| crystal | case | theory | remark | result |
|---|---|---|---|---|
| grain boundary diffusion of Ti along the Σ3(112)[1-10] symmetric tilt boundary of fcc Al | - | GGA-PBEsol | the same calculation in r2SCAN missed its lab check | relative energy of substitutional Ti, referenced to the most stable Ti state there 0.00 eV; E(Ti_Al + V_Al pair) − E(most stable Ti state there) 0.49 eV; E(Ti interstitial or interstitialcy) − E(most stable Ti state there) 0.72 eV |
| Ti diffusion along the coincidence interface of Ru(0001) with two sheets of graphene | matched at 13:16 surface cells, rotated by 13.9°, graphene strained by -1% and -1% | r²SCAN+rVV10 | the same calculation in r2SCAN missed its lab check; an idealized interface | relative energy of substitutional Ti, referenced to the most stable Ti state there 0.00 eV; E(Ti_Ru + V_Ru pair) − E(most stable Ti state there) 1.10 eV |